First-principles data

ωB97M-V//ωB97X-D3(BJ) gives the gas-phase dissociation SiMe2(SiMe3)⁺ → SiMe(SiMe3) + CH3⁺ (remark: not checked against measurements) a D(0 K) of 6.64 eV.
ωB97M-V//ωB97X-D3(BJ) predicts that the gas-phase dissociation Si(OH)(OEt)⁺ → Si(OH) + OEt⁺ (rearranged) (remark: not checked against measurements) has a D(0 K) of 2.39 eV.
ωB97M-V//ωB97X-D3(BJ) predicts that the gas-phase fragmentation of WOCl₄⁺ to Cl⁺ and neutral WOCl₃ (remark: not checked against measurements) has a D(0 K) of 5.35 eV.
ωB97M-V//ωB97X-D3(BJ) gives the gas-phase fragmentation of CFClBr⁺ to F⁺ and neutral CClBr (remark: not checked against measurements) a D(0 K) of 13.62 eV.